Calculated properties

Task: estimate the PBEsol on HSE06 geometries result for a C-for-O substitution paired with a F interstitial in monoclinic HfO2 (space group No. 14) (charge 0, spin 1/2, on the O site with 3 Hf at a mean 2.08 Å, about C1 symmetry, nucleus: Hf with 7 O at 2.09 to 2.27 Å and 1 C at 2.21 Å, 2.21 Å from the atom with the most spin) (remark: a lower, rearranged state exists; the isotropic part lacks core polarization).
Answer: Hf-177 isotropic HFCC -13.8 MHz and axial part (A∥ − A_iso)/2 of the ¹⁷⁷Hf hyperfine tensor 0.44 MHz